Calculated properties

Task: estimate the DFT-HSE06 result for KVBr5Cl [Imm2] (remark: doubtful: the cell and its end members may not have kept one structure).
Answer: energy of mixing from KVCl6 and KVBr6 in the F-43m structure 0.833 meV/atom